SrPd2Ag [R-3m]
functional: r2SCAN
ε_2^inter(0.5 eV): 36
ε_2^inter(0.75 eV): 19
ε_2^inter(1 eV): 17
ε_2^inter(1.25 eV): 26
ε_2^inter(1.5 eV): 24
ε_2^inter(2 eV): 20

tetragonal Zr5Mn4Ir [P4/mmm, No. 123]
functional: r2SCAN
ε_2^inter(3 eV): 15
ε_2^inter(5 eV): 9.6

Cu11P3 [Amm2]
functional: r2SCAN
ε_2^inter(3 eV): 14
ε_2^inter(5 eV): 7.8

hexagonal Nb9PdAs7 [P-6, No. 174]
functional: r2SCAN
ε_2^inter(3 eV): 15
ε_2^inter(5 eV): 11